Computed values

Q: What does r²SCAN+U give for Ti3FeBiBa3O12 [R3m]?
A: The rigidity modulus is 64 GPa and the Young's modulus is 163 GPa.

Q: What does r²SCAN+U give for Ag2Ni3Mn3FePdAs2O24P4 [C2]?
A: The formation energy per atom is -1.83 eV atom⁻¹.

Task: estimate the r²SCAN result for the (201) surface of IrNb6Li [Pm-3].
Answer: surface energy 2.45 J m-2

Task: estimate the r²SCAN+rVV10 result for ZnCu2Ge5P8 [P-4].
Answer: total magnetic moment per atom 0.00 μ_B/atom

Task: estimate the r²SCAN+rVV10, from the Fermi surface result for Ba3As [C2/m].
Answer: average unscreened plasma frequency 0.50 eV

Q: What does r²SCAN give for the (0001) surface of Al2Cu2Li5 [P-3m1]?
A: The surface energy is 0.61 J m-2.

Task: estimate the r²SCAN result for the (001) surface of MgGaAlO4 [P4122].
Answer: surface energy 1.84 J m-2

Task: estimate the r²SCAN result for the (10-1) surface of BiCs4Sb3 [P21].
Answer: E_vac − E_VBM 2.14 eV

Task: estimate the r²SCAN result for Ti2CN [R-3m].
Answer: a* minus b* in the CIE L*a*b* colour space 9.0

Q: What does r²SCAN+rVV10 give for Cs3Bi2Sb5 [P41] (remark: with spin-orbit coupling)?
A: The energy relative to competing phases is 45 meV/atom.

Task: estimate the r²SCAN result for the (010) surface of Bi2SnMg4Ca [Amm2].
Answer: surface energy 0.56 J m-2

Q: What does HSE06 give for Zr3SnO8 [P1]?
A: The formation energy per atom is -3.08 eV atom⁻¹.

Q: What does r²SCAN give for Hg3Ho [P63/mmc]?
A: The formation energy per atom is -0.41 eV atom⁻¹.

Task: estimate the r²SCAN, from the elastic constants result for ScYLi2C2 [R3m].
Answer: vL (polycrystal) 7.09 km s⁻¹, shear-wave speed in the polycrystal 4.00 km s⁻¹ and Debye temperature θD calculated from elastic constants 538 K

Task: estimate the phonons alone in r²SCAN, at 300 K result for Mn5Si3-type Zr5Si3 [P63/mcm].
Answer: conduction-electron mean free path at room temperature calculated with r2SCAN plus any correction for spin-orbit interaction 7.0 nm and phonon-limited electrical resistivity at room temperature 38.58 μΩ-cm

Q: What does HISS give for BeSiP2 [Pna21]?
A: The theoretical bandgap energy Eg from HISS is 2.32 eV and the theoretical excess of the smallest direct bandgap over the fundamental bandgap at the HISS level is 0.17 eV.

Task: estimate the r²SCAN+rVV10 result for SnCa3Sr3GeS8 [R3m].
Answer: crystallographic density Dx 3.47 g/cm³, energy relative to competing phases 31 meV/atom and energy of cohesion 4.74 eV atom⁻¹

Q: What does G0W0@r²SCAN give for palladium disulfide [R-3m]?
A: The G0W0 Fermi surface complexity factor for electrons is 10.1, the G₀W₀ conduction-band effective mass in the light-mass direction is 0.45 m₀, the largest principal electron effective mass (G₀W₀) is 0.56 m₀, the assured electron complexity factor (G0W0) is 5.9 and the assured m*_DOS,e (G₀W₀) is 1.18 m₀.

Task: estimate the r²SCAN+rVV10 result for V2SnBaO7 [Pc].
Answer: total magnetic moment per atom 0.00 μ_B/atom

Task: estimate the r²SCAN result for TiScB4 [P6/mmm].
Answer: minimum over directions of the r2SCAN phonon-limited resistivity ρ at room temperature 6.78 μΩ-cm, ratio of the largest to the smallest principal resistivity calculated with r2SCAN 1.17, phonon-limited resistivity at 77 K from the Ziman formula (r2SCAN) 0.16 μΩ-cm, phonon-limited (1/ρ)(dρ/dT) at room temperature 0.561 % per K, r2SCAN Drude scattering time τ at room temperature 24.2 fs and Drude plasma frequency calculated with r2SCAN 5.33 eV

Q: What does r²SCAN+DMFT at 600 K with a fixed double counting give for Fe6Ta4TiSb5 [P1]?
A: The sensitivity of the electrical resistivity to a factor-of-ten decrease in the assumed scattering rate is 28 % and the paramagnetic DMFT electronic thermal conductivity at 600 K is 0.1 W/(m·K).

Task: estimate the r²SCAN result for half-Heusler titanium cobalt antimonide.
Answer: formation energy per atom -0.66 eV atom⁻¹

Q: What does r²SCAN give for Mo7Si [Pm-3]?
A: The bulk modulus K is 261 GPa.

Task: estimate the HSE06 result for copper indium sulfide [Cmmm].
Answer: theoretical minimum vertical gap between the valence and conduction bands 1.07 eV
Experimentally, CuInS2 (chalcopyrite, I-42d) has a band gap of 1.55 eV.